DFT results

Compound  Space group  Functional  Result
orthorhombic Sr2LaAlO5 (strontium lanthanum aluminum oxide)  Ima2, orthorhombic  an estimate of Ce³⁺'s light (r2SCAN+U ΔSCF and a learned potential's force constants, scaled to measurement)  estimated E_em (Ce³⁺, 5d→4f) 2.51 eV
orthorhombic Zn5SbO7F  Imm2, orthorhombic  HSE06  cell volume per atom 11.4 Å³/atom
monoclinic CmTi2O6  C2/m, monoclinic  r2SCAN  density ρ 6.52 g/cm³; E_hull (compound itself excluded from the hull) 48 meV atom⁻¹; energy of cohesion 6.57 eV per atom
2H-SnS2  P-3m1  r2SCAN+D4  sliding energy barrier 1.50 meV/Å^2; sliding barrier ΔE_slide (larger value if there are two inequivalent gaps) 1.50 meV/Å^2